| formula | space group | case | theory | result |
|---|---|---|---|---|
| VZrCN | R3m, rhombohedral | uniaxial [0001] strain of +0.5% | SevenNet-l3i5 (machine-learned potential) | V/N 11 A^3/atom |
| C4H4I2ZnN2 | Imma | - | r2SCAN+D3(BJ) | me* 1.58 m0 |
| CdS2O7 | P-1 | - | DD-PBE0 | computed direct band gap 8.928 eV |
| SrPbPBr | Pmm2, orthorhombic | - | rVV10 | V/N 41 A^3/atom |